Calculated properties

Within PBEsol on r²SCAN geometries, the aluminum recoil atom in AlSb (F-43m) (bonded to 4 Sb, 144-atom cell at 0 K, kicked along [-1 1 0.2], 43° from pointing at a bonded neighbour, on a line that passes 0.6 Å from the Al atom 4.3 Å ahead, one trajectory after a recoil of 9.95 eV) (remark: not checked against measurements) is found to have a potential energy over the perfect crystal's (at the trajectory's highest frame) of 6.97 eV.

Within PBEsol on r²SCAN geometries, the aluminum recoil atom in AlAs (F-43m) (bonded to 4 As, 144-atom cell at 0 K, kicked about 3° off [100], 53° from pointing at a bonded neighbour, on a line that passes 1.8 Å from the As atom 4.3 Å ahead, one trajectory after a recoil of 24.8 eV) (remark: not checked against measurements) is found to have a potential energy over the perfect crystal's (at the trajectory's highest frame) of 16.08 eV.